| formula | case | functional | energy of substitution [eV] |
|---|---|---|---|
| NbWS2Te2 | Se substituting for S (next to 2 Nb and 1 W) in a sheet, 1 in 12 | SevenNet-0 (machine-learned potential) | 0.34 |